Computed values

1. Ca3Ge4Pt4 (space group Immm): r²SCAN formation energy -0.84 eV/atom
2. Pb3SnTe4 (space group Pm-3m): HSE06 calculated least direct gap 0.36 eV, calculated band gap with spin-orbit coupling 0.00 eV
3. chromium diboride (space group P6_3/mmc): r²SCAN permittivity at 633 nm (ε1) 6.1, permittivity at 633 nm (ε2) 14
4. Ba3I8Sr (space group I4/mmm): r²SCAN+rVV10 field gradient Vzz (Sr) 0.00 ×10²¹ V/m², field gradient Vzz (I) 2.71 ×10²¹ V/m², field gradient's asymmetry (I) 0.12, quadrupole coupling size (I) 45.1 MHz, highest NQR line (I) 13.5 MHz
5. Ag6Al (space group R-3): r²SCAN interband ε2 (3 eV) 5.5, interband ε2 (5 eV) 3.7
6. HfGe (space group P63/mmc): r²SCAN interband ε2 (0.5 eV) 44, interband ε2 (0.75 eV) 41, interband ε2 (1 eV) 33, interband ε2 (1.25 eV) 27, interband ε2 (1.5 eV) 22, interband ε2 (2 eV) 17
7. CuNiTe3Zr (space group C2/m): r²SCAN mean Bader basin volume (Cu) 15.2 Å³, mean Bader basin volume (Ni) 14.6 Å³, mean Bader basin volume (Zr) 15.0 Å³, mean Bader basin volume (Te) 34.7 Å³
8. NiIr2Pd (space group R-3m): HSE06 calculated band gap 0.00 eV
9. FMn6O11 (space group P1): r²SCAN+U net magnetic moment 0.00 μB/atom
10. Al3Ir2PdY3 (space group P-62m): r²SCAN reflectance (450 nm) 53 %, reflectance (550 nm) 48 %, reflectance (633 nm) 54 %, reflectance (650 nm) 56 %
11. Al3CuY (space group Pnma): r²SCAN absorption of a small sphere in water (400 to 700 nm) 10 μm²/μm³, absorption of a small sphere in water (700 to 1350 nm) 3.9 μm²/μm³
12. CeK2S6Sb2 (space group C2/m): r²SCAN+rVV10 nearest neighbours (Ce–S) 2.71 Å, nearest neighbours (Sb–S) 2.71 Å, nearest neighbours (K–S) 3.18 Å
13. Ni2Rh2Zn (space group C2/m): r²SCAN field gradient Vzz (Ni) -1.48 ×10²¹ V/m², field gradient's asymmetry (Ni) 0.72, quadrupole coupling size (Ni) 5.79 MHz, highest NQR line (Ni) 3.14 MHz, field gradient Vzz (Rh) -1.20 ×10²¹ V/m², field gradient's asymmetry (Rh) 0.51
14. B2CaPd8Y (space group P6/mmm): r²SCAN mean interband ε2 from 800 to 2500 nm 34
15. GaHf4Zn3 (space group Pmmm): r²SCAN calculated band gap with spin-orbit coupling 0.00 eV
16. BaF4OV (space group Fdd2): r²SCAN+U electron density of states mass 9.8 m_e, effective density of conduction states at 300 K 7.7e+20 per cm³, distance to the next conduction band of its spin 0.00 eV, distance to the conduction bottom of the other spin 0.77 eV, hole density of states mass 22 m_e, effective density of valence states at 300 K 2.5e+21 per cm³
17. La3SbS6 (space group Cmc21): r²SCAN+rVV10 electrons per atom (filled shells, La 5d) 1.7, electrons per atom (filled shells, La 4f) 0.2, band centre from the valence band top (filled shells, La 4f) -1.56 eV, electrons per atom (filled shells, Sb 5s) 1.9, band centre from the valence band top (filled shells, Sb 5s) -8.21 eV, electrons per atom (filled shells, Sb 5p) 2.3
18. MnNi2 (space group I4_1/amd): r²SCAN shear modulus 85.1 GPa, Young's modulus 220 GPa, Poisson ratio 0.29, density 8.29 g/cm³, hydrostatic bulk modulus 174 GPa, universal anisotropy index 1.5
19. Ca2NiCu4Ga3 (space group P-4m2): r²SCAN electrons per atom (filled shells, Ga 4p) 2.8, band centre from the Fermi level (filled shells, Ga 4p) -2.63 eV
20. Rh2SnZr (space group Pmmn): r²SCAN field gradient Vzz (Rh) 3.41 ×10²¹ V/m², field gradient's asymmetry (Rh) 0.64, field gradient Vzz (Zr) 0.12 ×10²¹ V/m², field gradient's asymmetry (Zr) 0.33, quadrupole coupling size (Zr) 0.497 MHz, highest NQR line (Zr) 0.146 MHz
21. Sr4Ta2O9 (space group P63/m): r²SCAN shifted to the HSE06 gap refractive index at long wavelengths 1.86, electronic permittivity 3.46, refractive index at 589 nm 1.89, birefringence at long wavelengths 0.078, birefringence at 589 nm 0.084, Abbe number 42
22. K3NdBi2Se6 (space group C2/m): r²SCAN+rVV10 (remark: 4f levels left out) energy above hull 0.0 meV/atom, density 5.29 g/cm³, formation energy with spin-orbit coupling -1.252 eV/atom
23. NiSiF6 (space group P-31c): HSE06 sizes of the largest moments within atomic spheres (Ni) 1.79 μB
24. Al5CuIrSr (space group Imm2): r²SCAN (remark: metallic, and in good metals electrons carry most of the heat) bulk over shear modulus 1.48, longitudinal sound speed 5.45 km/s, transverse sound speed 3.25 km/s, mean sound speed 3.60 km/s, Debye temperature 406 K, minimum lattice thermal conductivity 0.95 W/(m K)